Computed values

With rev-vdW-DF2, we obtain for SiF3N(CH3)2(ads) on Ti5Si3(0001) with Si/Ti termination (remark: the program warned about an electronic state) a closest N(ads)–Ti(surf) contact of 2.27 Å, a closest Si(ads)–Ti(surf) contact of 2.67 Å, a closest F(ads)–Ti(surf) contact of 2.06 Å, a C–N bond length in the adsorbate of 1.49 Å, a N–Si bond length in the adsorbate of 1.82 Å and a longest Si-F bond length in the adsorbate of 1.80 Å.
With optB86b-vdW on r²SCAN geometries, we obtain for Pt on Rh's site in RhAl in Pm-3m (rich limits set by the pure elements or spontaneous vacancies, ignoring other compounds) (remark: not checked against measurements) a solution energy of Pt under Rh-rich conditions, relative to bulk Pt of 0.39 eV and a solution energy of Pt under Al-rich conditions, relative to bulk Pt of -1.34 eV.
With HSE06+D3(BJ)//r²SCAN+rVV10, we obtain for a lone Co adatom on biaxially stretched single-layer WS2 (1.5% tensile strain) (remark: the same calculation in r2SCAN+rVV10 missed its lab check on metal adatoms) an adatom adsorption energy E_ads (gas-phase atom as zero, negative if bound) of -1.275 eV.
Calculations on the reaction S-S + H2O → S-OH + H-S of one molecule with one S-S bond in amorphous GeS2 (at one 2.06 Å bond picked as typical, with the attacked S bonded to 1 S and 1 Ge, and the leaving S to 1 S and 1 Ge at an angle of 102° to the bond) with PBE0-D3(BJ) on r²SCAN+rVV10 geometries (remark: not checked against measurements; a learned potential made the glass) yield an energy of the pre-reaction complex relative to the gas-phase molecule and the bare glass of -0.26 eV.
With TASK, we obtain for interstitial oxygen near the interface between HfO2 and Si(001) (0.9 Å into the amorphous HfO2 from interface 2, the lower (001) face of Si against HfO2, bonded to 1 Hf + 1 Si at charge 0, bonded to 1 Hf + 1 Si at charge -2) (remark: one site in one model; shallow levels aren't counted; the defect moves or rebonds away from this site) a q for all EF within the Si band gap of 0.00 e.
Calculations on an O atom (bonded to 1 In and 3 Zn; 3.47 Å from the defect) at interstitial H (charge -1; as a hydroxyl; nearest metals Zn at 2.5 Å, In at 2.5 Å, Zn at 2.5 Å, In at 2.9 Å and Zn at 3.1 Å) in In-Zn-O in the amorphous phase (In:Zn at. ratio 2:1) with DFT (r2SCAN) (remark: not checked against measurements; a learned potential made the glass; it may ionize in a larger cell; metals trap two of the electrons, and in HSE06 such forms are almost never as stable as charge +1; without the cell's charged background, about 0.2 eV higher per unit of positive charge; with the core hole its sign may differ) yield an O 1s XPS binding energy shift (initial-state approximation) referenced to the mean of all O sites in the defect-free film of 0.13 eV and an initial-state chemical shift of the O 1s XPS binding energy from the same atom's defect-free value of 0.22 eV.
With r²SCAN+rVV10 on rev-vdW-DF2 geometries, we obtain for an ordered monolayer of the phosphonic acid C6H7O3P (R-PO(OH)2 → RPO3H* + ½ H2, R = phenyl) on bare (110)-oriented tungsten surface (remark: not checked against measurements; a small difference, which magnifies errors; at one density or more, a ring has leant over, and binds through its carbons; at one density or more, a proton has passed between the heads, so the equation gives their average form) a reaction energy ΔEr per molecule inserted into the monolayer (from 3.54 to 4.04 molecules/nm², negative if downhill) of -5.6 eV and a reaction energy ΔEr per molecule inserted into the monolayer (from 4.04 to 4.72 molecules/nm², negative if downhill) of -3.1 eV.
Calculations on the ligand transfer O* + NbCl5 → O-NbCl4* + Cl*, which hands Cl to a top Mg atom (originally bonded to 5 O) on bare MgO(100) (1.41 nm² cell) with r²SCAN+rVV10 (remark: the saddle may be that of another motion) yield a Cl-Mg separation at the saddle point (bond formed in the reaction) of 3.96 Å, a Nb-O separation at the saddle point (bond formed in the reaction) of 1.83 Å, an interatomic Nb-Cl distance in the activated complex (bond cleaved by the reaction) of 4.16 Å and a lower-bound estimate of the imaginary harmonic frequency at the transition state of 42 1/cm.
Calculations on ZrCl4/β-Si3N4(10-10) (clean surface) (molecular adsorption, coverage 0.76 nm⁻²) with rev-vdW-DF2//r²SCAN+rVV10 (remark: not checked against measurements; the gap nearly closes, so it's sensitive to the cell and method; at best metastable, as a reacted form is lower in r2SCAN+rVV10) yield an adsorbate binding energy Eb (more negative = stronger binding) of -0.71 eV.
Calculations on the ligand-exchange reaction Si(CH3)3[N(CH3)2] + GeH4 → SiH(CH3)3 + GeH3N(CH3)2 in the gas phase with transition-state theory with Eckart tunneling on PW6B95-D3(BJ)//ωB97X-D3(BJ) (remark: not checked against measurements) yield a log10 k at 100 °C (high-pressure limit, k in cm³ molecule⁻¹ s⁻¹) of -38.1, a log10 k at 200 °C (high-pressure limit, k in cm³ molecule⁻¹ s⁻¹) of -33.2, a log10 k at 300 °C (high-pressure limit, k in cm³ molecule⁻¹ s⁻¹) of -29.9 and a log10 k at 400 °C (high-pressure limit, k in cm³ molecule⁻¹ s⁻¹) of -27.6.
With binary-encounter-Bethe (BEB) theory on G0W0 levels//ωB97X-D3(BJ), we obtain for gaseous RhI2 (name: rhodium diiodide) (remark: not checked against measurements; a ground state's spin is unsure) a total electron-impact ionization cross section Q_ion(10 eV) of 0.205 Å², a total electron-impact ionization cross section Q_ion(12 eV) of 2.05 Å², a total electron-impact ionization cross section Q_ion(15 eV) of 5.26 Å², a total electron-impact ionization cross section Q_ion(20 eV) of 9.35 Å², a total electron-impact ionization cross section Q_ion(30 eV) of 14.0 Å² and a total electron-impact ionization cross section Q_ion(50 eV) of 16.8 Å².
Calculations on HCOOH* → CHOH* + O* on Ru(10-15) precovered with 2.2 tmm nm⁻² (1.35 nm² cell, tmm: trimethylenemethane) with r²SCAN+rVV10//rev-vdW-DF2 (remark: the same calculation in rev-vdW-DF2 missed its lab check on clean surfaces' barriers; the layer rearranges into a lower form than its reference; an adsorbed state may be short-lived; the layer has a lower arrangement that the search missed; counts from the reactant's rearranged layer; the search may have missed a lower arrangement of the layer) yield a reaction barrier measured from the adsorbed reactant of 0.88 eV.